First-principles data

When Ga on Hf's site next to Si on Hf's site in HfZrO4 (space group Pc) (polar orthorhombic phase, Hf and Zr in alternate (001) planes, charge -1) is calculated with r²SCAN, the Bader charge of one O atom 0.8 Å from the defect center is -1.48 e, the Bader charge of one O atom 2.0 Å from the defect center is -1.51 e, the Bader charge of one O atom 2.3 Å from the defect center is -1.33 e, the Bader charge of one O atom 2.4 Å from the defect center is -1.32 e, the Bader charge of one O atom 2.6 Å from the defect center is -1.52 e and the Bader charge of one O atom 2.7 Å from the defect center is -1.28 e.

We ran r²SCAN on interstitial N next to interstitial N in monoclinic HfO2 (space group P21/c) (charge -2, on the O site with 3 Hf at 2.04 to 2.14 Å) and found that its Bader charge of one O atom 1.5 Å from the defect center is -1.29 e, its Bader charge of one Hf atom 1.9 Å from the defect center is 2.58 e, its Bader charge of one Hf atom 2.0 Å from the defect center is 2.62 e, its Bader charge of one Hf atom 2.3 Å from the defect center is 2.60 e, its Bader charge of one O atom 2.6 Å from the defect center is -1.34 e and its Bader charge of one O atom 2.7 Å from the defect center is -1.25 e.